Computed values

formula  symmetry  case  functional  calculated VBM–CBM gap [eV]
Mg2BaSb2  I4/mmm  -  HSE06  0.90
ClF  P2_1/c  at 1.5 GPa  DD-r²SCANH  6.12
VMoB4  Immm  -  LDA  0.00
In3Sc2La  P4/mmm  on the lattice of LaY2In3  PBEsol+SOC  0.00
SnIn2MgAs4  I-42m  at 2 GPa  HSE06  1.03
GaBAs2  R3m  at 5 GPa  M08-SO  2.73
BNbO4  F-43m  +2% biaxial strain in the (001) plane  r²SCAN  4.76
Au3AsSe4  P-43m  -  SCAN+rVV10  0.00